Simulation summary

hexagonal ScNbB4 (P6/mmm) / DFT-PBEsol / ΔE_f: -0.96 eV/atom
RhO2 (I41/amd) / MACE-MPA-0 (machine-learned potential) / average volume per atom: 12.6 Å³ per atom
rhombohedral octalithium plumbate (Li8PbO6) (R-3), ε_biax = -1% in the (11-20) plane / DFT-PBEsol / calculated minimum direct band gap: 2.737 eV
TaNiAl2 (I-4m2), +2% uniaxial strain along [110] / PW91 / density of electronic states g(E) within roughly 0.2 eV on either side of the Fermi level: 0.752 states/eV per atom / average Fermi velocity: 3.130 10⁵ m/s
trigonal Cd2HgTe3 (P3m1) / DFT (LDA) / G_VRH: 14.22 GPa / E_Hill: 38.61 GPa / C11: 68.04 GPa / C12: 36.62 GPa / C13: 30.87 GPa / C33: 72.02 GPa
InAlPAs (Pmm2), on the lattice of InAlPSb / DFT-PBE / calculated electronic band gap: 0.19 eV
Si2GeO6 (C222) / SevenNet-l3i5 (machine-learned potential) / average volume per atom: 14.9 Å³ per atom
zinc-blende ZnS (F-43m), -2% strain applied along the [111] axis / Stillinger-Weber (force field) / strain energy E_s: 1.723 meV atom⁻¹ / σ (uniaxial, tension positive): -1.443 GPa
orthorhombic Au3TaS2Te2 (Cmm2), ε_biax = -1.6% in the (010) plane / DFT (r2SCAN) / average volume per atom: 27.8 Å³ per atom
cubic Mg3Sb2P4 (P-43m), ε_biax = +2.4% in the (001) plane / MACE-MPA-0 (machine-learned potential) / average volume per atom: 26.0 Å³ per atom
CoNiSi4 (P4/mmm), +2% biaxial strain in the (001) plane / DFT (r2SCAN) / density of electronic states g(E) within roughly 0.2 eV on either side of the Fermi level: 0.165 states/eV per atom
tetragonal vanadium dioxide (VO2) (P42/mnm), in the unit cell of NbO2 / optB88-vdW+U / net magnetic moment μ: 0.33 μ_B/atom
orthorhombic bismuth oxybromide (BiOBr) (Pnma), ε_biax = +0.75% in the (001) plane / r2SCAN+D4 / electron effective mass m*: 0.60 m₀
tetragonal strontium aluminum tantalate (Sr2AlTaO6) (P4/mmm), shear strain of +3.6% between the [001] and [100] directions / DFT-PBE / nearest-neighbor distance averaged over all atoms: 2.098 Å / minimum distance from Sr to its nearest neighbors: 2.584 Å / longest Sr bond length in the first coordination shell: 3.062 Å
Zn2SSe (P63mc), +2% biaxial strain in the (0001) plane / PET-OMat-S (machine-learned potential) / strain energy E_s: 6.996 meV atom⁻¹ / average in-plane normal stress (+ tensile, − compressive): 2.469 GPa
β-Ge3N4 (P63/m), +3% biaxial strain in the (0001) plane / PW91 (remark: doubtful) / hole conductivity effective mass (directional harmonic mean): 2.581 m₀